* θ-Al2Cu, neutral vacancy on the aluminum sublattice (V_Al), 24-atom cell, Al-rich: LDA (remark: doubtful: it includes the strain energy of another functional's geometry) E_f 1.52 eV
* PdSe2 (Pbca, #61), neutral vacancy on the selenium sublattice (V_Se), 24-atom cell, Se-rich: r2SCAN (remark: doubtful: it includes the strain energy of another functional's geometry) E_f 0.97 eV
* BiSb3Se3Te3 (P1, #1), neutral vacancy on the selenium sublattice (V_Se) (next to 2 Bi and 4 Sb), 30-atom cell, from the pure elements: LAK (remark: doubtful: it includes the strain energy of another functional's geometry) E_f 1.26 eV
* CNiO3 (R-3c, #167), neutral hydrogen in an interstitial position (H_i), 40-atom cell, from the pure elements: PBEsol E_f 1.32 eV